Calculated properties

Task: estimate the r²SCAN result for orthorhombic CaO6SrZr2 (Cmmm).
Answer: conduction-band effective mass 0.58 m_0